TiN(111) with θ(O) = 1 at the next N sites and θ(H) = 1/3 on top of the O, reaction O-H* + Ru(tmm)(CO)3 → O-Ru(CO)3(tmm·H)* (Ru(tmm)(CO)3 = tricarbonyl(trimethylenemethane)ruthenium) at a full inhibitor layer of 3-hexyne (bound by hexyne + H* → C6H11*; 3.1 per nm²), surface cell area 1.62 nm², p = 10 Pa; transition-state theory on optB88-vdW//r²SCAN+rVV10 (remark: not checked against measurements; a structure isn't fully relaxed; from a constrained structure, not a true saddle; other bonds change too; with estimated vibrations); Arrhenius activation energy of the reaction from the adsorbed state (250 °C): 3.28 eV; log10 of the rate constant of the reaction from the adsorbed state in s⁻¹ (250 °C): -18.3; log10 of the reaction probability per collision (250 °C): -31.7